DFT results

Crystal	Space group	Method	Remark	Enthalpy of formation [eV/atom]	experiment
CdBe2SeS2	Cc	r2SCAN	-	-0.95	-
YCuOSe	P4/nmm, No. 129	HSE06	-	-2.18	-
Ta2NbW13	Amm2, No. 38	PBEsol	-	-0.06	-
Sc2Hf3N4	P-3m1, No. 164	r²SCAN+D3(BJ)-ATM+SOC	doubtful: it includes the strain energy of another functional's geometry	-1.95	-
Pd3PtS8	C2/m, No. 12	PET-OMat-S (machine-learned potential)	-	-0.20	-
Nb8Pd	Fmmm, No. 69	HSE06	doubtful: it includes the strain energy of another functional's geometry	-0.07	-
TaPd2	Immm	PBEsol	-	-0.49	-
Rb2PdP2	Cmcm, No. 63	r2SCAN	-	-0.64	-
CaZn	R-3m, No. 166	TM	doubtful: it includes the strain energy of another functional's geometry	-0.11	-
Ta3NbSeS11	Pm, No. 6	rev-vdW-DF2	-	-0.97	-
Sr3AsSb	Pmmn, No. 59	PBEsol	-	-1.08	-
Hf4TeSe3	C2	LDA	doubtful: it includes the strain energy of another functional's geometry	-1.12	-
Bi2In2Te5S	Pm	HSE06+D3(BJ)	-	-0.34	-
cadmium sulphide (CdS)	P42/mnm, No. 136	r2SCAN	-	-0.79	CdS (α, wurtzite, P63mc): formation enthalpy -34.5 kcal/mol (298 K)
Ag2CuTaTe4	P-42m, No. 111	r2SCAN	-	-0.31	-
YRu2CP	Cmcm, No. 63	SevenNet-l3i5 (machine-learned potential)	-	-0.71	-
BaPbAl4S8	P422, No. 89	PET-MAD-S 1.6 (machine-learned potential)	-	-1.45	-
Zr3SnS8	Cm, No. 8	r²SCAN+D3(BJ)	-	-1.51	-
calcium hexafluorotitanate (CaTiF6)	Fm-3m, No. 225	LDA	doubtful: it includes the strain energy of another functional's geometry	-3.82	-
K2CdSnS4	I-42m, No. 121	SCAN	doubtful: it includes the strain energy of another functional's geometry	-1.02	-
In4AlGaAs4Sb2	C2/m, No. 12	PET-OMAD-S (machine-learned potential)	-	-0.06	-
V4NiPd2	Cmmm	mBEEF	doubtful: it includes the strain energy of another functional's geometry	-0.11	-
Y2In4O9	Cm, No. 8	PBEsol	-	-2.29	-
rhombohedral nickel monosulfide	-	r2SCAN	-	-0.47	formation enthalpy -82 kJ/mol (millerite, 298.15 K)
Sc3Mo4	I4/mmm, No. 139	HSE06	doubtful: it includes the strain energy of another functional's geometry	0.04	-
rutile stannic oxide	P42/mnm, No. 136	SevenNet-l3i5 (machine-learned potential)	-	-1.64	formation enthalpy -138.7 kcal/mol (298 K, CO/CO2 equilibrium)
YScPt	P-62m, No. 189	r²SCAN+SOC	doubtful: it includes the strain energy of another functional's geometry	-1.05	-
Sc3P	Pnma	LDA	doubtful: it includes the strain energy of another functional's geometry	-0.87	-
CaZn3Ga	I4mm, No. 107	r2SCAN	-	-0.33	-
TiTaW2	F-43m, No. 216	HSE06	doubtful: it includes the strain energy of another functional's geometry	0.01	-
silver aluminum oxide (AgAlO2)	I-42d, No. 122	r2SCAN	-	-2.10	-
V2ZnN	P63/mmc, No. 194	BEEF-vdW	doubtful: it includes the strain energy of another functional's geometry	-0.61	-